Computed values

Ti2GaN in P63/mmc, Sn substituting for Ga, 1 in 8 by DFT (LDA) (remark: doubtful: it includes the strain energy of another functional's geometry) → substitution energy E_sub 0.33 eV
rhombohedral BaNi4O8 in R-3m, sulfur on the nickel site (site 1 of 2), sublattice concentration 1/8 by DFT-r2SCAN (remark: doubtful: it includes the strain energy of another functional's geometry) → substitution energy E_sub -0.08 eV
trigonal ZrIrP in P31m, iron on the iridium site, sublattice concentration 1/9 by r2SCAN+rVV10 (remark: doubtful: it includes the strain energy of another functional's geometry) → substitution energy E_sub 0.37 eV
Li2NiIn in F-43m, Zn substituting for Li (next to 4 Li and 4 Ni), 1 in 16 by DFT-r2SCAN → substitution energy E_sub -0.33 eV